NiMn<sub>3</sub>Ca<sub>2</sub>As<sub>4</sub> (P-4m2, No. 115)
functional: r²SCAN
V/N: 19 A^3/atom

Si<sub>3</sub>GeS<sub>8</sub> (I-42m, No. 121)
functional: r2SCAN+D3(BJ)
remark: doubtful
m<sub>h</sub>* (harmonic average over directions): 0.918 mₑ
VRH Poisson's ratio: 0.249

MgHfPt14 (P4/mmm)
functional: MGGAC
DOS within ~0.4 eV of E<sub>F</sub>: 0.944 states/eV per atom

NbZrNO<sub>3</sub> (P2<sub>1</sub>, No. 4)
functional: r²SCAN
formation energy from the elements: -2.8 eV/atom